DFT results

[HSE06] α-GeSe (Pnma), Li on Ge's site: distance from the Li atom to its nearest neighbour, Se (charge -1) = 2.50 Å, displacement of the Li atom from the lattice site (charge -1) = 0.16 Å
[DD-RSH-CAM] ZnSe, Li on the Zn site: distance from the Li atom to its nearest neighbour, Se (charge +1) = 2.33 Å, displacement of the Li atom from the lattice site (charge +1) = 0.62 Å, distance from the Li atom to its nearest neighbour, Se (charge -1) = 2.42 Å, displacement of the Li atom from the lattice site (charge -1) = 0.05 Å